Simulation summary

crystal & space group & case & theory & remark & result \\
\hline
alpha-alumina & - & C at an interstitial site, total magnetic moment 1 μB for q = +3 and 0 μB for q = +2 & DD-r²SCAN & the same atoms are lower as another defect & (+3/+2) triple donor level above the valence band 3.56 eV; (+3/+2) triple donor level below the conduction band 6.59 eV \\
alpha-molybdenum ditelluride & - & B replacing Te & DD-RSH-CAM & - & (0/-1) acceptor level above the valence band 0.36 eV; (0/-1) acceptor level below the conduction band 0.78 eV \\
3C-silicon carbide & - & W replacing Si & G0W0 from r²SCAN + r²SCAN relaxation energies & spin-orbit coupling matters here, and is left out; less sure for a partly filled d or f shell; not converged with the cell's size; not checked against measurements & (+2/+1) double donor level above the valence band 1.27 eV \\
carbon & Fd-3m, No. 227 & Pd on a lattice site & r²SCAN with HSE06 band edges & less sure for a partly filled d or f shell; a charge may not be stable; the host's gap may be too narrow & (-1/-2) double acceptor level above the valence band 5.23 eV; (-1/-2) double acceptor level below the conduction band 0.07 eV \\
HfZrO4 & P21 & H on O's site, an ordered alloy, on the 2a site with 2 Zr + 1 Hf + 1 O neighbours at a mean 2.21 Å & G0W0 from r²SCAN + r²SCAN relaxation energies & the carriers may be the host's own; a charge may not be stable; the host's gap may be too narrow; the carriers probably lie mostly on the host's atoms; not converged with the cell's size; not checked against measurements & (+1/0) donor level above the valence band 5.18 eV; (0/-1) acceptor level above the valence band 4.94 eV \\
indium nitride & - & Si replacing In & DD-RSH-CAM + a hydrogenic model with r²SCAN's band mass & an unsure finite-size correction; this method missed its lab check & (+1/0) donor level above the valence band 0.68 eV; (+1/0) donor level below the conduction band 0.00 eV \\
IGZO & P2/m, No. 10 & antisite Zn on the Ga sublattice, ordered cations, ground-state configuration in each charge state & DD-r²SCAN & not checked against measurements & (0/-1) acceptor level above the valence band 1.24 eV; shift per unit pressure of the (0/-1) defect level measured from the valence band edge, ET − EV -13 meV/GPa; rate of change with pressure of EC − ET for the (0/-1) level 36 meV/GPa \\
zinc-blende GeSi & - & Hg replacing Si, chemically ordered alloy, total spin moment of 3 μ_B in the +1 charge state and 2 μ_B in the 0 charge state & DD-r²SCAN & the spin is unsure & (+1/0) donor level above the valence band 0.06 eV; (+1/0) donor level below the conduction band 1.03 eV \\
an extra La atom in hydrogenated amorphous silicon nitride (SiN:H) with 20% H & - & mean over cells' lowest sites & r²SCAN & not checked against measurements; the glass is a bond-switching model; charge or spin leaves the guest in some cells; the guest binds to a flaw of the glass in some cells & (+1/0) donor level above the valence band 3.10 eV \\
interstitial vanadium inside the layer in free-standing monolayer 2H-MoSe2 & - & - & rev-vdW-DF2 & such values missed their lab check & (+1/0) donor level above the valence band 0.82 eV; (+1/0) donor level below the conduction band 0.67 eV; vacuum-aligned ε(+1/0) -4.71 eV; (0/-1) acceptor level above the valence band 1.60 eV; (0/-1) acceptor level below the conduction band -0.11 eV; vacuum-aligned ε(0/-1) -3.93 eV \\
diamond cubic Si & Fd-3m & Zn on Si's site next to interstitial O, in its lowest form at each charge & HSE & the pair may not be bound & (-1/-2) double acceptor level above the valence band 0.97 eV; shift per unit pressure of the (-1/-2) defect level measured from the valence band edge, ET − EV -2 meV/GPa; rate of change with pressure of EC − ET for the (-1/-2) level -15 meV/GPa \\
baddeleyite-type hafnium oxide & - & N replacing O, 3-fold Hf-coordinated O site, mean distance 2.08 Å, total magnetic moment 0 μB for q = +5 and 1 μB for q = +4 & r²SCAN & it has rearranged away from the named sites; an unsure charge correction; one charge would lose its carrier to a band; the host itself traps this carrier about as well; this method missed its lab check & (+5/+4) transition level above the valence band -0.17 eV; (+5/+4) transition level below the conduction band 4.76 eV \\